Crystal, Symmetry, Case, Method, Eg used (HSE06+SOC) [eV]
GeSe2Sn, R3m, "temperature: 900, bands: hse06, carriers: holes, doping: 19", r²SCAN's bands fitted to HSE06's (with spin-orbit coupling), 0.46